First-principles data

With PET-OMAD-S (machine-learned potential), we obtain for the (110) surface of LaAuIn (Pnma) (8.1 Å film) a surface formation energy of 1.01 J/m^2.
Calculations on a (010)-oriented Sr3Pd2Sn3 surface (C2/m) (7.0 Å film) with HSE12s (remark: doubtful: it includes the strain energy of another functional's geometry) yield a surface formation energy of 1.02 J/m^2.
With r2SCAN, we obtain for the (100) surface of AuInTe2 (P21) (13.7 Å film) (remark: doubtful: it includes the strain energy of another functional's geometry) a surface formation energy of 0.03 J/m^2.
Calculations on a (110)-oriented TiNbSi4 surface (F222) (8.3 Å film) with r2SCAN (remark: doubtful: it includes the strain energy of another functional's geometry) yield a surface formation energy of 2.47 J/m^2.
With HSE06, we obtain for the (001) surface of CrBr2 (P42/mnm) (7.5 Å film) (remark: doubtful: it includes the strain energy of another functional's geometry) a surface formation energy of 0.56 J/m^2.
Calculations on the (100) surface of CsNaHgTe2 (I-4m2) (9.5 Å film) with SevenNet-l3i5 (machine-learned potential) yield a surface formation energy of 0.13 J/m^2.
Calculations on a (010)-oriented cobalt phosphosulphide surface (Pmn21) (17.5 Å film) with PET-OMat-S (machine-learned potential) yield a surface formation energy of 1.25 J/m^2.
With r2SCAN, we obtain for the (11-20) surface of BaAuGe (P-6m2) (4.4 Å film) a surface formation energy of 0.72 J/m^2.